{"compound": "chalcopyrite MgSiAs₂", "method": "PET-OMat-S (machine-learned potential)", "bulk modulus [GPa]": 58}
{"compound": "Ca3Ag3As2P", "space_group": "P-6", "method": "PET-MAD-S 1.6 (machine-learned potential)", "bulk modulus [GPa]": 66}
{"compound": "trigonal Ga₆P₂NAs₃", "space_group": "#157", "method": "GFN1-xTB (tight binding)", "bulk modulus [GPa]": 65}
{"compound": "triclinic Se₅S₄", "space_group": "#1", "method": "MACE-MPA-0+D3(BJ) (machine-learned potential)", "remark": "doubtful: it relaxed to a cell whose proportions differ from the given one's by over 8%", "bulk modulus [GPa]": 18}
{"compound": "monoclinic BiSbSeTe₂", "space_group": "#6", "method": "LDA", "bulk modulus [GPa]": 39}
{"compound": "trigonal In₃Ga₂AlP₆", "space_group": "#156", "method": "GFN1-xTB (tight binding)", "bulk modulus [GPa]": 70}
{"compound": "cubic Zr₃SnC₄", "space_group": "#215", "method": "PBEsol", "bulk modulus [GPa]": 144}
{"compound": "orthorhombic HfNb₂TiO₈", "space_group": "#47", "method": "MACE-MPA-0 (machine-learned potential)", "bulk modulus [GPa]": 208}
{"compound": "tetragonal LaYSi", "space_group": "#139", "method": "PBEsol", "bulk modulus [GPa]": 59}
{"compound": "MgCdZr2Ni4In2", "space_group": "Amm2", "method": "PET-OMat-S (machine-learned potential)", "bulk modulus [GPa]": 101}
{"compound": "trigonal TiMoC", "space_group": "#156", "method": "PET-OMat-S (machine-learned potential)", "bulk modulus [GPa]": 213}
{"compound": "trigonal MgCdZn₂O₄", "space_group": "#156", "method": "PBE", "bulk modulus [GPa]": 112}
{"compound": "tetragonal K₄Mg₄SbAs₃", "space_group": "#107", "method": "PBEsol", "bulk modulus [GPa]": 27}
{"compound": "rhombohedral InSc₂AlO₆", "space_group": "#146", "method": "LDA", "bulk modulus [GPa]": 202}
{"compound": "trigonal WMoSe₂S₂", "space_group": "#156", "method": "r²SCAN+D3(BJ)", "bulk modulus [GPa]": 57}
{"compound": "rhombohedral InGaAl₂Se₆", "space_group": "#146", "method": "MACE-MPA-0 (machine-learned potential)", "bulk modulus [GPa]": 59}